Computed values

(10-10)-oriented Mg4NiAu2 surface (space group R-3m), d_slab = 5.2 Å / rMS-RPBEl / density of states within about 0.2 eV of the Fermi level: 0.475 states/eV per atom